{"formula": "FeCl2", "case": "sheet, on the lattice of MgCl2", "xc": "HSE06", "remark": "doubtful: this k-mesh is coarse for a metal", "work function Φ [eV]": 5.6}
{"formula": "CuTe", "case": "isolated sheet, strained +1.5% along both in-plane axes", "xc": "GGA-PBE", "work function Φ [eV]": 4.6}
{"formula": "SnPtTe4", "case": "isolated sheet", "xc": "GGA-PBE", "work function Φ [eV]": 4.7}
{"formula": "Re3Se5S", "case": "isolated sheet", "xc": "GGA-PBE", "remark": "doubtful", "work function Φ [eV]": 4.5}
{"formula": "Zr2SSe2Te", "case": "isolated sheet, strained +1% along both in-plane axes", "xc": "GGA-PBEsol", "remark": "doubtful", "work function Φ [eV]": 5.1}
{"formula": "NiCrS2Br2", "case": "sheet", "xc": "AM05", "work function Φ [eV]": 5.4}
{"formula": "HfSnS2Se2", "case": "sheet, +2% uniaxial strain in its plane, at right angles to a shortest lattice vector, other dimensions held", "xc": "GGA-PBE", "remark": "doubtful", "work function Φ [eV]": 6.2}
{"formula": "TaSe2", "case": "isolated sheet", "xc": "GGA-PBE", "work function Φ [eV]": 4.6}
{"formula": "V2S3Se", "case": "isolated sheet, strained +4% along both in-plane axes", "xc": "GGA-PBEsol", "remark": "doubtful", "work function Φ [eV]": 5.8}
{"formula": "HfZrTiSe6", "case": "sheet, -1.2% biaxial strain in its plane", "xc": "vdW-DF-cx", "remark": "doubtful", "work function Φ [eV]": 5.4}
{"formula": "TiSe2", "case": "isolated sheet", "xc": "r²SCAN", "work function Φ [eV]": 5.4}
{"formula": "NbMoSe2Te2", "case": "isolated sheet", "xc": "GGA-PBE", "remark": "doubtful", "work function Φ [eV]": 5.1}
{"formula": "H2FeO2", "case": "isolated sheet, strained +0.5% along both in-plane axes", "xc": "GGA-PBEsol", "work function Φ [eV]": 1.5}
{"formula": "MoReS4", "case": "sheet", "xc": "LDA", "work function Φ [eV]": 4.8}
{"formula": "VOBr", "case": "sheet, on the lattice of TiOBr", "xc": "WC", "work function Φ [eV]": 5.1}
{"formula": "WReSe4", "case": "isolated sheet", "xc": "GGA-PBE", "work function Φ [eV]": 4.3}